Computed values

Ge-doped polar orthorhombic (Pca2_1) ZrO<sub>2</sub> with Ge on 6.25% of cation sites, the dopants filling adjacent cation planes normal to the polar phase's c axis in turn, Zr<sub>30</sub>Ge<sub>2</sub>O<sub>64</sub> supercell, cell shape and volume relaxed to zero stress by r2SCAN+rVV10 => mean static dielectric constant at fixed strain 29.0, κ along the long axis a (static, fixed strain) 21.9, static dielectric constant along b at fixed strain 29.5, ε<sub>c</sub> at fixed strain (static, polar axis) 35.6
the gas-phase dissociation SiCl2(SMe2)⁻ (in loosely held pieces) → SiCl2⁻ + Me2S by ωB97M-V//ωB97X-D3(BJ) (remark: not checked against measurements) => energy of dissociation at 0 K 0.33 eV
a-InGaZnO<sub>4</sub> (cooling rate 270 K/ps), O atom (neighbours Zn at 1.98 Å (which has 6 O), Zn at 2.00 Å (4 O), In at 2.17 Å (5 O), In at 2.18 Å (6 O)), defect-free quenched configuration #7 by HSE06 ΔSCF on r2SCAN geometries (remark: not checked against measurements; a learned potential made the glass) => ΔBE(O 1s) relative to the O mean in the defect-free film -0.01 eV
amorphous InGaZnO_x (In/Ga/Zn molar ratio 1/1/4), Zn atom (bonded to 4 O at 1.88 to 2.01 Å), defect-free quenched configuration #2 by r2SCAN (remark: such values missed their lab check; a learned potential made the glass) => ⁶⁷Zn quadrupole coupling C_Q (eQV_zz/h) 15.6 MHz, EFG tensor asymmetry 0.70
amorphous InGaZnO_x (In/Ga/Zn molar ratio 5/1/6), O atom (bonded to 2 In and 2 Zn; 3.70 Å from the defect) at interstitial H (charge +1; as a hydroxyl; nearest metals In at 2.6 Å, In at 2.6 Å, In at 2.7 Å, In at 2.8 Å and Zn at 3.5 Å) by LAK on r2SCAN geometries (remark: such values missed their lab check; a learned potential made the glass; includes a lasting rearrangement of the glass) => C_Q(¹⁷O) -1.59 MHz
Mo monomer on Ta(110) with a quarter of the first-layer atoms replaced by Sn by r2SCAN+rVV10 (remark: the added element's arrangement is assumed) => shortest adatom–Ta bond length at the saddle point of the hop with the lowest activation energy 2.43 Å, saddle-point height over the outermost atom of the clean surface, lowest-energy hopping path 1.71 Å, net Bader charge at the saddle point of the lowest-energy hopping path -0.08 e, magnitude of the adatom's Hirshfeld spin moment at the transition state of the lowest-barrier hop 3.01 μB
process CN(g) + e⁻ → N(g) + C⁺(g) + 2e⁻, parent molecule: cyano radical by CCSD(T)//ωB97X-D3(BJ) (remark: not checked against measurements) => 0 K thermochemical threshold energy 18.75 eV
4H-SiC in #186, V<sub>C</sub> defect, lowest-energy configuration for each charge state by HSE06 (remark: not checked against measurements) => lowest principal elastic dipole moment at charge +2 and E<sub>F</sub> = E<sub>v</sub> (positive sign: defect expands the lattice) -4.7 eV, middle principal elastic dipole moment at charge +2, Fermi level at VBM (sign convention: positive expands the crystal) 1.8 eV, P<sub>max</sub>(q = +2, E<sub>F</sub> = E<sub>VBM</sub>), largest eigenvalue of the elastic dipole tensor (positive = expansion) 1.8 eV
As substituting for one Si atom in the outermost atomic layer of Si-terminated IrSi(011), indices refer to a cell with b < a < c by BEEF-vdW on rescaled rev-vdW-DF2 geometries (remark: the same calculation in rev-vdW-DF2 missed its lab check on pure metals) => substitution energy of As for Si (As referenced to gas-phase AsH<sub>3</sub> minus 3/2 H<sub>2</sub>, Si to solid Si) -0.74 eV
MoSi<sub>2</sub> in #139, C11b-type, sheared along [100] on the (013) plane, remaining stresses relaxed to zero by r2SCAN => Cauchy shear stress at 1.4% shear strain 2.93 GPa, Cauchy shear stress at 3.5% shear strain 7.28 GPa, Cauchy shear stress at 7% shear strain 14.2 GPa, Cauchy shear stress at 10.5% shear strain 20.5 GPa, Cauchy shear stress at 14% shear strain 25.8 GPa, Cauchy shear stress at 17.5% shear strain 29.4 GPa
amorphous HfO<sub>2</sub> surface bearing 6.7 OH groups per nm², reaction O-H* + HfCp(NMe2)3 → O-Hf(C5H5)(NMe2)2* + HNMe2 (HfCp(NMe2)3 = (cyclopentadienyl)tris(dimethylamido)hafnium) at a full inhibitor layer of 3-hexyne (bound by hexyne + H* → C6H11*; 2.5 per nm²), 1.19 nm² supercell, gas pressure 10 Pa by transition-state theory on r2SCAN+rVV10 (remark: not checked against measurements; a surface atom is drawn up, over an unknown barrier; an unconfirmed saddle; one patch of a glass that a learned potential made; with estimated vibrations) => Arrhenius activation energy of the reaction from the adsorbed state at 250 °C 2.07 eV, log10 A (s⁻¹), reaction from the adsorbed state, 250 °C 8.1, log10[k(250 °C)/s⁻¹] for the adsorbed precursor state reacting -11.9, log10(k<sub>rev</sub>/s⁻¹) at 250 °C 6.8, log10 of the reactive sticking coefficient at 250 °C -24.7
substitutional phosphorus on an tungsten site in a-WN, arithmetic mean over sites by r2SCAN (remark: not checked against measurements; a learned potential made the glass; some hops don't start from their lowest state; only 2 sites gave a value; sites were chosen for an easy hop of the host's atom) => solute–vacancy binding energy for an adjacent W vacancy (positive = attraction) 0.08 eV, activation energy of the vacancy hop relative to that of W itself (difference in barriers minus vacancy binding) -1.08 eV